First-principles data

formula; symmetry; case; method; remark; result
SiHF3 + AlH3 → SiH2F2 + AlH2F (gas-phase ligand exchange); -; -; transition-state theory with Eckart tunneling on ωB97M-V//ωB97X-D3(BJ); "not checked against measurements; overstated, as the saddle lies below the reactants"; "log10 k at 100 °C (high-pressure limit, k in cm³ molecule⁻¹ s⁻¹) -13.6; log10 k at 200 °C (high-pressure limit, k in cm³ molecule⁻¹ s⁻¹) -13.5; log10 k at 300 °C (high-pressure limit, k in cm³ molecule⁻¹ s⁻¹) -13.4; log10 k at 400 °C (high-pressure limit, k in cm³ molecule⁻¹ s⁻¹) -13.3"
the reaction MoO2I2* → MoOI2* + O* on Mo(321) precovered with 5.4 I per nm²; -; 1.11 nm² cell; harmonic transition-state theory on RPBE//rev-vdW-DF2; "the layer rearranges into a higher form than its reference, and a lower one may exist; the barrier may be far too high, as the path may not begin at the reactant's lowest pose; may be too fast, as any rise to the separated fragments isn't counted"; "200 °C forward rate constant, log10(k/s⁻¹) 6.3; 300 °C forward rate constant, log10(k/s⁻¹) 7.4; 400 °C forward rate constant, log10(k/s⁻¹) 8.3"
the reaction Cu(acac)2* → Cu(acac)* + acac* on Al-terminated θ-CuAl2(001) precovered with 2.7 CH3CH(CH2)CH3 per nm²; -; 1.83 nm² cell, acac: acetylacetonate; harmonic transition-state theory on optB88-vdW//rev-vdW-DF2; "the same calculation in rev-vdW-DF2 missed its lab check on clean surfaces' barriers; the surface itself rearranges; the layer rearranges into a higher form than its reference, and a lower one may exist; the search may have missed a lower arrangement of the layer; may be too fast, as any rise to the separated fragments isn't counted"; base-10 logarithm of the reaction probability per incident gas molecule at 300 °C, if not blocked by the layer 0.0
hafnium oxide (HfO2); Pca2_1, orthorhombic; F_O–Al_Hf center, charge -1, spin 1/2, on the O site with 3 Hf at a mean 2.10 Å, about C1 symmetry, nucleus: O with 4 Hf at 2.10 to 2.27 Å, 2.27 Å from the atom with the most spin; r2SCAN on HSE06 geometries; "this charge is never the stable one; the electron may be partly the host's own"; "eQV_zz/h at the ¹⁷O nucleus 1.09 MHz; site spin magnetisation (Voronoi-cell integration) 0.090 electrons"
first transition state in the aqueous cleavage of the Hf-N bond of Hf(OH)3-NHHf(OH)3 (a cluster model of the oxidised surface of a nitride of Hf) by HF with H3O⁺; -; "3 further explicit waters, etchant at 1 mol/L, its parts already together, a path on which the metal first binds the new group; at this point: Hf-F forms"; B3LYP-D4/C-PCM; -; "magnitude of the unstable-mode frequency 123 cm⁻¹; ∠(forming bond, bond to LG) 66 degrees"
SiH4 adsorbate on a tetragonal WSi2(112) slab with Si termination and a pre-existing Si adlayer of 14.5 atoms/nm²; -; 1.24 nm² cell; rev-vdW-DF2; "the surface itself rearranges; the layer rearranges into a lower form than its reference; an adsorbed state may be short-lived; the search may have missed a lower arrangement of the layer"; "Bader net charge Q_ads -0.03 e; adsorption-induced work function change 0.01 eV; highest harmonic vibrational frequency of the adsorbate 2176 cm⁻¹"
monoclinic zirconia; P2_1/c, monoclinic; H_i–Ta_Zr center, charge +1, spin 1/2, about C1 symmetry, nucleus: O with 1 Ta at 2.09 Å and 3 Zr at 2.17 to 2.28 Å, 2.09 Å from the atom with the most spin; HSE06; this charge is never the stable one; "oxygen-17 hyperfine interaction tensor eigenvalue closest to zero 5.86 MHz; intermediate-magnitude principal value of the ¹⁷O hyperfine tensor 7.85 MHz; ¹⁷O HFC principal value Aii (greatest in magnitude) -15.1 MHz; A_iso^core(¹⁷O) 4.04 MHz"
Hf0.5Zr0.5O2 with the monoclinic P21/c crystal structure; -; clamped to the polar phase's (101) plane at +3% biaxial strain, in its own lowest orientation, one quasi-random Hf16Zr16O64 cell; HSE06 on r2SCAN+rVV10 geometries; not checked against measurements; energy relative to the polar orthorhombic Pca2_1 film -50.6 meV per formula unit